First-principles data

r2SCAN+rVV10 predicts that RhZrSbSe5 (#62) has a ΔHf of -0.82 eV per atom.

HSE06+D3 gives C28H26O2N8S16 (P-1) a ΔHf of 0.05 eV per atom.

r2SCANh gives LiLuZnWO6 (P21) a ΔHf of -2.63 eV per atom.

r2SCAN+rVV10 predicts that Cu5AlO3S (P4mm) has a ΔHf of -0.83 eV per atom.

r2SCAN+rVV10 predicts that BiRhO3 (#63) has a ΔHf of -1.17 eV per atom.

BEEF-vdW predicts that MnPtO4 (#109) has a ΔHf of -1.04 eV per atom.

r2SCAN+rVV10 gives Sn2(PO4)Cl (P-1) a ΔHf of -1.88 eV per atom.

r2SCAN+rVV10 gives Mn2SiSe4 (Pnma) a ΔHf of -0.75 eV per atom.

r2SCAN+rVV10 gives LaSc2NbS6 (#2) a ΔHf of -2.04 eV per atom.

r2SCAN+U predicts that vanadium(III) sulphate (V2(SO4)3) (#148) has a ΔHf of -1.86 eV per atom.

r2SCAN+rVV10 predicts that Hf2Si3Bi2 (#63) has a ΔHf of -0.36 eV per atom.

DFT-r2SCAN predicts that ScPtSi (#62) has a ΔHf of -1.27 eV per atom.

DFT-r2SCAN predicts that V5Mn2Zn3 (#25) has a ΔHf of -0.12 eV per atom.

DFT-r2SCAN gives Sr2CoN2 (#139) a ΔHf of -0.69 eV per atom.

DFT-r2SCAN predicts that PtTiO4 (#14) (ISPIN = 1) has a ΔHf of -1.97 eV per atom.

r2SCAN+rVV10 gives Ir2AsO5 (Immm) a ΔHf of -0.90 eV per atom.

rev-vdW-DF2 gives CuNb2Br2F12 (#2) a ΔHf of -2.52 eV per atom.

DFT-r2SCAN gives rock-salt strontium telluride (#225) a ΔHf of -2.04 eV per atom.

DFT-r2SCAN predicts that Ba2LaAg2 (#12) has a ΔHf of -0.19 eV per atom.

DFT-r2SCAN predicts that SrCaSc2O5 (#4) has a ΔHf of -3.49 eV per atom.

DFT-r2SCAN gives YCoHfN3 (#12) a ΔHf of -1.36 eV per atom.

r2SCAN+rVV10 predicts that Pt2O2(SeO3) (#11) has a ΔHf of -0.58 eV per atom.

DFT-r2SCAN predicts that LaCo14B2 (#139) has a ΔHf of -0.06 eV per atom.

DFT-r2SCAN gives Ag3ScGeO5 (#8) a ΔHf of -1.56 eV per atom.